Simulation summary

TaYO4 (P-4m2, #115), external pressure of 2.5 GPa; HSE06@PBE; calculated band gap: 4.4 eV [measured: TaYO4 (phase not stated) at ambient pressure: optical gap = 5.2 eV (luminescence excitation spectrum)]
CaAuZn2Ge (I4mm); PBEsol+SOC; density of states within about 0.2 eV of the Fermi level: 0.335 states/eV per atom
Pd2BiTe (P-6m2), -2.4% uniaxial strain along [1-100]; r2SCAN meta-GGA; mean transverse strain: 0.974 %
Zn4CuPd (C2/m, #12); PET-OMAD-S (machine-learned potential); formation energy: -0.3 eV/atom
Y2La4Ge3Se3 (Cm, #8); PET-OMAD-S (machine-learned potential) (remark: without LO-TO splitting); highest zone-center phonon: 169 cm-1
Ti6GeSb (Pm-3, #200); optB88-vdW (remark: doubtful: it includes the strain energy of another functional's geometry); formation energy: -0.3 eV/atom
ScBi2SbTe6 (Pm, #6); rVV10; volume: 34 Å³/atom
LaNa3As2 (P-3m1, #164); PET-MAD-S 1.6 (machine-learned potential) (remark: without LO-TO splitting); highest zone-center phonon: 244 cm-1
Al2In4Sb3As3 (P-4m2, #115); DFT (PBEsol); bulk modulus: 52 GPa
α-AgSbS2 (C2/c, #15), initial symmetry: Cc (No. 9); DFT-LDA; formation energy: -0.3 eV/atom [measured: AgSbS2 (phase not stated): formation enthalpy = -103 kJ/mol (298 K, EMF)]
YTi2Ge4 (Immm); r2SCAN meta-GGA; density: 6.085 g/cm³; mean distance to the nearest neighbour: 2.628 Å; lattice constant a: 3.708 Å; lattice constant b: 3.819 Å; lattice constant c: 18.32 Å; mean distance from the Ti site to its 7 nearest neighbours: 2.680 Å
Pb2Ge3 (R3m, #160); BEEF-vdW; density of states within about 0.2 eV of the Fermi level: 0.168 states/eV per atom
PdCaGe (P2_1/c, #14); r2SCAN meta-GGA; bulk modulus: 64 GPa
ZrTiCo2 (P4/mmm), P4/mmm order with 67% unlike pairs; PET-OMat-S (machine-learned potential); transverse speed of sound in a polycrystal: 2.661 km/s; elastic Debye temperature: 361.6 K
Zr4MoN4 (I4/m), -0.75% biaxial strain in the (001) plane; MS-PBEl; volume: 13 Å³/atom
Pt2TiS3Se3 (Cm, #8); rev-vdW-DF2; formation energy: -0.7 eV/atom
Sn2Pb3SSe4 (R3m, #160); PET-OMat-S (machine-learned potential) (remark: without LO-TO splitting); highest zone-center phonon: 194 cm-1
W5Si3 (I4/mcm), +1.6% biaxial strain in the (110) plane, other dimensions held; SevenNet-l3i5 (machine-learned potential); energy relative to the unstrained cell: 13.09 meV/atom; mean in-plane stress, positive in tension: 8.577 GPa
AuBa2N (R-3m, #166); MACE-MPA-0 (machine-learned potential); lowest optical phonon at the zone centre (negative if imaginary): 53.52 cm⁻¹
MnFe5GeGa (Amm2, #38), +1% uniaxial deformation along [010]; PBEsol+DMFT; largest lasting moment of a d shell in the paramagnet: 2.195 μB; largest instantaneous moment of a d shell: 2.781 μB
Cd2Sn6TeSe7 (I4/mmm, #139); HSE06 hybrid DFT; calculated band gap: 0.0 eV
Sb2O2Se (Immm); DFT (PBEsol); volume: 21 Å³/atom
InAlCuAgSe4 (I-4, #82); HSE06 hybrid DFT; volume: 25 Å³/atom
rhombohedral double perovskite TaBiBa2O6; DFT (PBEsol); lattice constant a: 6.075 Å; lattice constant c: 14.59 Å; density: 8.126 g/cm³; mean distance to the nearest neighbour: 2.165 Å; shortest distance from Ba to its first shell of neighbours: 2.674 Å; longest distance from Ba to its first shell of neighbours: 2.674 Å